Computed values

fluorine impurity at the (11-22)[1-100] symmetric tilt boundary in hexagonal close-packed ruthenium, substituting for Ru 1.5 Å from the boundary plane, one solute atom per 0.95 nm² by r2SCAN meta-GGA (remark: this method missed its lab check) → E_seg relative to a substitutional site in bulk Ru (negative if bound) -0.21 eV